Relaxed structures from a DFT study of Al substituting for Si at the (101) twin boundary in MnP-type NiSi

They can include metastable forms and reference structures, such as a clean host or a free molecule. Learned potentials proposed many of the starting structures, and made any amorphous part.

A bicrystal and its third vector (AlNi112Si111), relaxed in r2SCAN:
224
Lattice="6.6893 7.5588 -0.001 -6.6893 7.5588 -0.001 0.0001 -0.0034 26.6594" pbc="T T T"
Si -4.182 5.133 0.209
Si 2.509 5.133 0.208
Si -0.837 4.468 0.301
Ni -2.245 6.389 0.344
Ni 0.572 6.39 0.345
Ni 4.444 6.391 0.345
Si -0.839 12.028 0.299
Ni 0.57 13.948 0.345
Ni -2.637 4.142 1.701
Ni 0.964 4.142 1.7
Ni -2.637 11.701 1.701
Ni 0.96 11.701 1.7
Si 0.84 1.825 1.823
Ni -4.184 7.778 1.777
Ni 2.507 7.779 1.779
Si -2.515 9.382 1.821
Si 0.841 9.384 1.823
Si 4.175 9.383 1.822
Ni -0.836 7.821 1.906
Ni 5.853 7.821 1.908
Si -2.506 6.309 2.584
Si 0.833 6.307 2.585
Si 4.183 6.309 2.586
Si 0.83 13.866 2.585
Si -0.836 4.372 3.194
Si -0.837 11.931 3.197
Si 2.507 4.407 3.319
Si 2.506 11.965 3.314
Si -4.183 8.864 3.829
Si 2.507 8.864 3.831
Si -0.837 1.305 3.887
Si -0.837 8.864 3.884
Ni -2.505 2.869 4.024
Ni 0.829 2.869 4.027
Ni -2.505 10.428 4.026
Ni 0.83 10.428 4.027
Ni -4.184 6.612 4.133
Ni -0.836 6.577 4.138
Ni 2.507 6.613 4.136
Ni -0.837 14.136 4.14
Ni -0.837 4.365 5.499
Ni 2.508 4.37 5.546
Ni -5.849 8.216 5.458
Ni -2.514 8.215 5.451
Ni 0.841 8.216 5.459
Ni 4.175 8.212 5.454
Ni -0.837 11.929 5.505
Ni 2.508 11.922 5.54
Si -2.508 5.948 5.676
Si 0.832 5.954 5.69
Si 4.182 5.953 5.692
Si 0.835 13.513 5.691
Si -2.507 2.852 6.291
Si 0.832 2.863 6.298
Si -2.507 10.419 6.292
Si 0.832 10.422 6.299
Si -4.182 8.498 7.026
Si -0.836 8.491 7.022
Si 2.509 8.486 7.031
Si 5.852 8.48 7.027
Si -4.181 5.394 7.645
Si -0.837 5.387 7.632
Si -0.837 12.957 7.644
Si 2.509 5.405 7.657
Ni -5.845 6.982 7.817
Ni -2.509 6.983 7.774
Ni 0.826 6.982 7.816
Ni 4.181 6.979 7.809
Ni -0.845 3.127 7.864
Ni 2.515 3.139 7.869
Ni -0.844 10.695 7.865
Ni 2.515 10.689 7.867
Ni -2.507 4.727 9.19
Ni 0.834 4.771 9.186
Ni 4.182 4.752 9.21
Ni 0.835 12.33 9.186
Ni -4.17 8.49 9.291
Ni -0.847 8.489 9.291
Ni 2.5 8.477 9.291
Ni 5.862 8.476 9.291
Si 0.837 2.482 9.432
Si 0.835 10.041 9.432
Si 4.181 10.033 9.49
Si -2.509 10.066 9.505
Si -2.508 6.936 9.998
Si -5.813 6.977 10.112
Si 0.794 6.978 10.111
Si 4.181 6.957 10.065
Si -4.176 5.038 10.745
Si -0.841 5.04 10.745
Si 2.493 5.053 10.774
Si -0.821 12.613 10.774
Ni 0.814 3.518 11.408
Ni 0.856 11.077 11.407
Si -0.836 1.954 11.502
Si -4.176 9.538 11.508
Si -0.842 9.537 11.508
Si 2.508 9.514 11.501
Ni -2.508 3.549 11.552
Ni -4.026 7.214 11.628
Ni -0.992 7.215 11.629
Ni 2.535 7.226 11.584
Ni 5.827 7.226 11.585
Ni -2.508 11.159 11.557
Ni -0.587 4.946 12.986
Ni 2.119 4.941 12.999
Al 4.18 6.151 13.044
Si -5.821 6.88 13.035
Si 0.805 6.879 13.035
Ni -0.448 12.5 12.998
Ni 2.258 12.504 12.985
Si -2.51 6.218 13.133
Si 4.18 9.941 13.53
Si -2.509 10.041 13.539
Si 0.817 3.075 13.625
Si 0.856 10.634 13.625
Ni -0.571 1.152 13.676
Ni -4.429 8.744 13.676
Ni -0.589 8.744 13.676
Ni 2.243 8.71 13.675
Ni -0.983 3.407 15.029
Ni 2.619 3.427 15.036
Ni -0.947 10.985 15.034
Ni 2.655 10.966 15.029
Si 2.514 5.75 15.14
Ni -2.508 7.342 15.123
Ni 4.182 7.343 15.147
Si -0.842 13.307 15.14
Si -4.167 5.728 15.156
Si -0.851 5.727 15.156
Ni -5.832 7.305 15.244
Ni 0.813 7.305 15.243
Si -0.833 1.244 15.92
Si -4.18 8.824 15.918
Si -0.837 8.825 15.918
Si 2.505 8.801 15.919
Si 0.823 3.188 16.526
Si 0.848 10.747 16.526
Si -2.508 10.729 16.639
Si -2.508 3.146 16.658
Si -2.509 6.257 17.171
Si 0.835 6.257 17.214
Si 4.181 6.253 17.165
Si 0.837 13.816 17.214
Ni -0.831 4.691 17.363
Ni 2.497 4.695 17.357
Ni 2.503 12.25 17.362
Ni -0.824 12.253 17.355
Ni 0.837 0.985 17.474
Ni -2.507 8.514 17.465
Ni 0.832 8.544 17.473
Ni 4.183 8.509 17.483
Ni 0.834 3.195 18.836
Ni -4.177 6.908 18.791
Ni -0.841 6.905 18.794
Ni 2.512 6.905 18.791
Ni 5.849 6.903 18.795
Ni 0.837 10.754 18.835
Ni -2.509 3.195 18.882
Ni -2.509 10.756 18.871
Si -0.833 1.605 19.029
Si -4.182 9.174 19.011
Si -0.836 9.167 19.024
Si 2.505 9.17 19.015
Si -0.833 4.7 19.633
Si 2.505 4.704 19.625
Si -0.833 12.257 19.628
Si 2.505 12.265 19.629
Si -5.857 6.635 20.363
Si -2.506 6.63 20.365
Si 0.832 6.635 20.362
Si 4.183 6.629 20.364
Si 0.834 2.169 20.967
Si -2.508 9.723 20.977
Si 0.834 9.728 20.967
Si 4.181 9.72 20.984
Ni -4.181 8.139 21.115
Ni 2.507 8.138 21.118
Ni -2.514 4.426 21.204
Ni 0.841 4.43 21.201
Ni -0.837 8.14 21.156
Ni 5.853 8.139 21.16
Ni -2.514 11.987 21.201
Ni 0.841 11.989 21.201
Ni -0.835 2.791 22.523
Ni -4.183 10.386 22.525
Ni -0.836 10.35 22.52
Ni 2.505 10.385 22.527
Ni -5.859 6.642 22.634
Ni -2.504 6.641 22.633
Ni 0.829 6.642 22.633
Ni 4.185 6.641 22.632
Si -4.182 5.078 22.83
Si -0.837 5.077 22.774
Si 2.507 5.078 22.828
Si -0.837 12.637 22.772
Si -4.182 8.179 23.342
Si 2.507 8.178 23.344
Si -0.837 8.144 23.463
Si 5.853 8.144 23.466
Si 0.832 2.521 24.075
Si -2.506 10.081 24.074
Si 0.831 10.079 24.075
Si 4.183 10.081 24.076
Ni -0.835 4.035 24.753
Si -2.515 5.596 24.837
Si 0.841 5.598 24.837
Si 4.175 5.597 24.837
Ni -0.836 11.594 24.75
Si 0.84 13.156 24.837
Ni 2.507 3.992 24.881
Ni 2.506 11.551 24.882
Ni -5.726 7.914 24.959
Ni -2.637 7.914 24.957
Ni 0.962 7.914 24.96
Ni 4.052 7.915 24.96
Ni -2.245 2.604 26.316
Ni 0.571 2.603 26.315
Ni -2.245 10.163 26.314
Ni 0.57 10.162 26.315
Si -0.838 8.241 26.358
Si 5.852 8.241 26.36
Si -4.181 8.905 26.45
Si 2.508 8.906 26.452

A bicrystal and its third vector (AlNi56Si55), relaxed in r2SCAN:
112
Lattice="6.6893 0 -0.0001 0 7.5588 -0.0022 -0.0004 -0.0077 26.6795" pbc="T T T"
Si 2.509 5.135 0.212
Si 5.853 4.468 0.301
Ni 0.572 6.389 0.347
Ni 4.446 6.39 0.347
Ni 0.963 4.141 1.702
Ni 4.054 4.14 1.703
Ni 2.507 0.218 1.778
Si 0.842 1.825 1.824
Si 4.176 1.822 1.822
Ni 5.855 0.261 1.91
Si 0.833 6.305 2.588
Si 4.185 6.307 2.586
Si 5.853 4.371 3.198
Si 2.508 4.405 3.318
Si 2.508 1.304 3.83
Si 5.854 1.303 3.887
Ni 0.831 2.867 4.031
Ni 4.186 2.867 4.026
Ni 2.509 6.611 4.136
Ni 5.853 6.575 4.143
Ni 0.843 0.656 5.462
Ni 4.176 0.652 5.453
Ni 2.51 4.365 5.545
Ni 5.853 4.366 5.505
Si 0.835 5.95 5.691
Si 4.183 5.95 5.694
Si 0.833 2.863 6.303
Si 4.185 2.854 6.292
Si 2.513 0.931 7.031
Si 5.85 0.924 7.027
Si 5.851 5.39 7.646
Si 2.513 5.397 7.658
Ni 0.837 6.98 7.809
Ni 4.182 6.977 7.807
Ni 2.52 3.133 7.87
Ni 5.843 3.13 7.867
Ni 4.183 4.743 9.213
Ni 0.836 4.768 9.188
Ni 2.518 0.928 9.288
Ni 5.847 0.927 9.288
Si 0.837 2.477 9.432
Si 4.182 2.496 9.511
Si 0.837 6.973 10.088
Si 4.182 6.953 10.064
Si 2.502 5.053 10.782
Si 5.862 5.054 10.781
Ni 0.836 3.51 11.403
Si 2.508 1.97 11.517
Si 5.855 1.968 11.516
Ni 4.183 3.58 11.568
Ni 2.548 7.236 11.589
Ni 5.816 7.236 11.59
Ni 2.154 4.913 13.008
Ni 6.21 4.914 13.008
Al 4.181 6.182 13.063
Si 0.838 6.858 13.065
Si 4.18 2.438 13.544
Si 0.837 3.042 13.627
Ni 2.265 1.15 13.691
Ni 6.097 1.151 13.691
Ni 2.635 3.402 15.05
Ni 5.726 3.402 15.049
Si 2.522 5.728 15.153
Si 5.838 5.726 15.154
Ni 4.182 7.331 15.179
Ni 0.834 7.298 15.265
Si 2.509 1.242 15.937
Si 5.851 1.244 15.938
Si 0.836 3.174 16.543
Si 4.181 3.148 16.664
Si 0.835 6.244 17.226
Si 4.18 6.241 17.188
Ni 2.497 4.68 17.378
Ni 5.863 4.679 17.378
Ni 4.181 0.944 17.501
Ni 0.834 0.972 17.494
Ni 2.51 6.894 18.811
Ni 5.848 6.89 18.815
Ni 0.834 3.182 18.855
Ni 4.18 3.183 18.896
Si 2.505 1.601 19.034
Si 5.855 1.593 19.046
Si 2.503 4.692 19.644
Si 5.857 4.686 19.649
Si 0.832 6.622 20.382
Si 4.183 6.618 20.383
Si 4.181 2.15 21.001
Si 0.833 2.157 20.987
Ni 2.507 0.567 21.139
Ni 5.852 0.569 21.18
Ni 0.841 4.418 21.222
Ni 4.174 4.415 21.222
Ni 2.506 2.815 22.548
Ni 5.853 2.779 22.542
Ni 0.829 6.629 22.653
Ni 4.184 6.627 22.652
Si 5.852 5.065 22.794
Si 2.507 5.066 22.852
Si 2.507 0.608 23.366
Si 5.852 0.574 23.487
Si 0.831 2.509 24.097
Si 4.183 2.51 24.097
Ni 5.853 4.024 24.772
Ni 2.506 3.981 24.906
Si 0.84 5.587 24.86
Si 4.175 5.585 24.859
Ni 0.963 0.344 24.981
Ni 4.052 0.344 24.98
Ni 0.57 2.594 26.337
Ni 4.445 2.595 26.337
Si 5.852 0.673 26.381
Si 2.508 1.34 26.471
